When Sn substituting for Al at the Σ5 (310)[001] symmetric tilt grain boundary in RuAl with the CsCl structure (substitutional at an Al site 2.6 Å from the GB plane, one solute per 0.84 nm²) is calculated with r2SCAN (remark: not checked against measurements), the E_seg vs. substitutional solute in bulk RuAl (E_seg < 0: segregation favored) is 0.15 eV.

When Al substituting for Ru at the RuAl(110)/Ti-terminated TiN(111) coincidence interface (antisite areal density 1/1.64 nm⁻², 13:21 coincidence-site supercell, twisted by 11.3°, with 1.7% and -1.2% strain on TiN) is calculated with RPBE (remark: not checked against measurements; an idealized interface, with no sites tried inside the TiN), the E_seg,min (from a substitutional site in bulk RuAl, negative if bound) is -0.21 eV.

When Mn substituting for Ru at the metastable form of the coincidence interface of RuAl(110) with O-terminated α-quartz SiO2(0001) (substituting for Ru 0.5 Å from the interface plane, one solute atom per 1.26 nm², matched at 10:6 surface cells, rotated by 0°, SiO₂ strained by 1.1% and -1%) is calculated with r2SCAN (remark: not checked against measurements; an idealized interface, with no sites tried inside the SiO2; the partner has distorted; the clean interface may be only metastable; the host has moments that may be an artifact; the interface was relaxed in a higher electronic state), the E_seg vs. substitutional solute in bulk RuAl (E_seg < 0: segregation favored) is -1.81 eV.

We ran r2SCAN on S on the Ru site at the coincidence interface between RuAl(110) and Ta-terminated TaN(0001) in the WC structure (solute coverage 1 atom per 1.51 nm², 6:10 coincidence cell, 24.7° rotation, TaN strained 1.6% and -0.5%) (remark: not checked against measurements; an idealized interface, with no sites tried inside the TaN; the solute relaxes over 1 Å off that site) and found that its E_seg,min (from a substitutional site in bulk RuAl, negative if bound) is -1.39 eV.

When substitutional S on Al sites at the RuAl(110)/3C-SiC(111) interface (Si-terminated SiC) (solute coverage 1 atom per 1.64 nm², 13:20 coincidence cell, 16.1° rotation, SiC strained 0.8% and -1.3%) is calculated with PBEsol (remark: not checked against measurements; an idealized interface, with no sites tried inside the SiC), the E_seg,min (from a substitutional site in bulk RuAl, negative if bound) is -0.89 eV.